Q: What does r2SCAN+rVV10 give for the In2BiTe(110) surface in P4/mmm, #123?
A: The work function is 4.42 eV.

Task: estimate the r²SCAN result for the (010) surface of LaLuWB6 in Pbam.
Answer: work function 3.66 eV

Q: What does r²SCAN give for the Sc3NbBe4Si4(01-13) surface in P-3m1, #164?
A: The work function is 4.03 eV.

Q: What does r²SCAN give for the B2 LiAg(210) surface?
A: The work function is 3.30 eV.

Task: estimate the GGA-PBEsol result for the Ti6ReN4(001) surface in I4/mmm, #139.
Answer: work function 2.93 eV

Task: estimate the r²SCAN result for the Ta2NbB2(310) surface in P4/mbm, #127.
Answer: work function 4.20 eV

As measured, Sb (R-3m) has a work function of 4.56 eV (approximate, photoelectric threshold).
Task: estimate the r2SCAN+rVV10 result for the (0001) facet of gray antimony (Sb).
Answer: work function 4.29 eV

Q: What does r²SCAN give for the KBaAu4(10-13) surface in P6/mmm, #191?
A: The work function is 2.91 eV.

Task: estimate the r²SCAN result for the Nb6InSb(201) surface in Pm-3, #200.
Answer: work function 4.12 eV

When ZrSi2 (Cmcm) is measured, the work function is 3.9 eV (approximate mid-value of reported values).
Q: What does r²SCAN give for the ZrSi2(100) surface in P4_2/nmc, #137?
A: The work function is 4.41 eV.

Q: What does r²SCAN give for the Sc2WB6(11-22) surface in P6_3/mmc, #194?
A: The work function is 4.23 eV.

Task: estimate the r²SCAN result for the Sc7B8O3(01-16) surface in P-3m1, #164.
Answer: work function 3.16 eV

Q: What does r²SCAN give for the ZrNb8(301) surface in I4/mmm, #139?
A: The work function is 4.49 eV.

Task: estimate the r²SCAN result for the SrW4C4(110) surface in I4/m, #87.
Answer: work function 1.64 eV

Q: What does r²SCAN give for the TaWSi4(211) surface in P4/mmm, #123?
A: The work function is 4.56 eV.

Q: What does r2SCAN+rVV10 give for the LaInSb2(10-3) surface in P2_1/m, #11?
A: The work function is 4.04 eV.

Q: What does r²SCAN give for the Cu3H2(01-18) surface in R-3c, #167?
A: The work function is 4.51 eV.

Task: estimate the r²SCAN result for the (101) surface of Nd4TaN5 in C2/m.
Answer: work function 2.00 eV

Task: estimate the r²SCAN result for the (011) surface of YTcB2 in Pnma.
Answer: work function 2.33 eV

Task: estimate the r²SCAN result for the Er3Fe2C3(100) surface in Pnma, #62.
Answer: work function 3.41 eV

Task: estimate the r²SCAN result for the Na2AgAl4Si2(001) surface in I4/mmm, #139.
Answer: work function 2.23 eV

Task: estimate the GGA-PBEsol result for the HoCoSi(201) surface in Pnma, #62 (no spin).
Answer: work function 3.68 eV

Q: What does r²SCAN give for the (310) surface of VRu3C in Pm-3m?
A: The work function is 4.43 eV.

Q: What does r²SCAN give for the TaVNiB2(010) surface in Imm2, #44 (no spin)?
A: The work function is 5.37 eV.

Task: estimate the GGA-PBEsol result for the (211) surface of HfNb2Sn in P42/mmc.
Answer: work function 3.86 eV

Q: What does r2SCAN+rVV10 give for the (100) surface of Li4CuAgSb2 in Pmma?
A: The work function is 2.21 eV.

Task: estimate the r2SCAN+rVV10 result for the In4Se(321) surface in I4/m, #87.
Answer: work function 4.14 eV

Task: estimate the GGA-PBEsol result for the ScTiRu2(001) surface in P4/mmm, #123.
Answer: work function 2.79 eV

Q: What does r²SCAN give for the AgZn3(001) surface in P-4m2, #115?
A: The work function is 4.49 eV.

Task: estimate the r²SCAN result for the (301) surface of YSi3 in I4/mmm.
Answer: work function 3.95 eV

Q: What does r²SCAN give for the (10-14) surface of Li3Ag2F4 in R-3m?
A: The work function is 4.80 eV.

Q: What does r²SCAN give for the Nb2CN(10-14) surface in P6_3/mmc, #194?
A: The work function is 3.57 eV.